Calculated properties

crystal, case, method, remark, ¹⁷O isotropic hyperfine coupling constant [MHz], anisotropic ¹⁷O hyperfine coupling constant b (A∥ = a + 2b) [MHz], e²qQ/h for ¹⁷O [MHz], Voronoi spin population of the atom [electrons]
baddeleyite-type hafnium(IV) oxide, "P substituting for O (P_O), charge +2, spin 1/2, on the O site with 3 Hf at a mean 2.08 Å, about C1 symmetry, nucleus: O with 4 Hf at 2.04 to 2.27 Å, 2.55 Å from the atom with the most spin", DD-PBE0 on HSE06 geometries, this charge is never the stable one, -12.5, -3.55, -1.36, 0.024
low quartz (silicon(IV) oxide), "N–As defect pair (N_O–As_Si), charge +1, spin 1/2, about C1 symmetry, nucleus: O with 2 Si at 1.60 to 1.63 Å, 2.76 Å from the atom with the most spin", DD-PBE0 on HSE06 geometries, -, -0.34, -1.68, -5.33, 0.007